Computed values

DFT (PBE) predicts that cubic InKRb2F6 [Fm-3m, cubic] ((001)-plane biaxial strain: +3.6%) has a calculated direct gap Eg,dir of 5.338 eV. r2SCAN+rVV10 gives SnCO4 [Cc] (remark: doubtful: it includes the strain energy of another functional's geometry) an E_f of -1.4 eV/atom. DFT (r2SCAN) gives a 2D form of ordered WSe1.5S0.5 (remark: doubtful) an electron affinity (EA) of 3.6 eV. DFT (PBEsol) gives tetragonal ordered Zr0.5Ti0.5Se2 [P-4m2, tetragonal] (remark: doubtful) a D(E) averaged from about 0.2 eV below to about 0.2 eV above EF of 0.134 states/eV per atom. DFT (PBEsol) gives rhombohedral InSbNi2O6 [R3, rhombohedral] ((0001)-plane biaxial strain: +2%) a V/N of 11 Å³ per atom. PBE+D3(BJ) gives trigonal ReTaS2Se2 [P3m1, trigonal] an E_f of -0.6 eV/atom. PET-MAD-S 1.6 (machine-learned potential) predicts that orthorhombic In8CuAg3 [C222, orthorhombic] (-4.5% (001) biaxial strain, out-of-plane dimension fixed) has an elastic strain energy of 41.68 meV per atom and a mean in-plane normal stress in the tension-positive convention of -7.697 GPa. PET-MAD-S 1.6 (machine-learned potential) gives orthorhombic W2GeSiO8 [Pmmm, orthorhombic] (+4.5% shear, axes [001] and [100]) an elastic strain energy of 9.947 meV per atom and a shearing stress of 7.023 GPa.